Calculations on F randomly substituted for N in trigonal Ta2N in P-3m1 (9% of N sites, equivalent to 3.0 per 100 total lattice sites) with PBEsol (remark: many defects may have changed form on relaxing) yield a minimum interatomic distance r_min for F-F pairs of 2.20 angstrom, a shortest F–N distance of 2.59 angstrom, a shortest F–Ta distance of 2.03 angstrom, a minimum interatomic distance r_min for N-N pairs of 2.96 angstrom, a shortest N–Ta distance of 2.09 angstrom and a minimum interatomic distance r_min for Ta-Ta pairs of 2.66 angstrom.